Computed values

| Formula | Space group | Functional | Result |
|---|---|---|---|
| Ca₂RhIrSi₂ | Ibam | r²SCAN | 4d-projected electron count per Rh site in the occupied bands 8.5; occupied Rh 4d band centre relative to EF -3.35 eV; 5d-projected electron count per Ir site in the occupied bands 8.2; occupied Ir 5d band centre relative to EF -3.73 eV; 3p-projected electron count per Si site in the occupied bands 3.3; occupied Si 3p band centre relative to EF -3.52 eV |
| Ag₂Au₂In | C2/c | r²SCAN | 4d-projected electron count per Ag site in the occupied bands 9.8; occupied Ag 4d band centre relative to EF -4.91 eV; 5d-projected electron count per Au site in the occupied bands 9.7; occupied Au 5d band centre relative to EF -4.65 eV; 5s-projected electron count per In site in the occupied bands 1.4; occupied In 5s band centre relative to EF -6.05 eV |